Calculated properties

formula, symmetry, method, Bi 6s orbital occupancy per atom, occupied Bi 6s band center relative to the Fermi level [eV], Bi 6p orbital occupancy per atom, occupied Bi 6p band center relative to the Fermi level [eV], Pd 4d orbital occupancy per atom, occupied Pd 4d band center relative to the Fermi level [eV]
PdBi₃O₇, C222₁, r²SCAN, 1.7, -8.96, 1.2, -4.54, 7.9, -4.32